Simulation summary

near-interfacial W-on-In defect (H added) in Al2O3 (amorphous) on In2O3(001) (bixbyite), 0.9 Å into the bixbyite In2O3 from interface 1
functional: HSE06
remark: one site in one model; one charge is only metastable; this method missed its lab check
(+1/0) charge-transition level measured from the valence-band top of bixbyite In2O3: 3.70 eV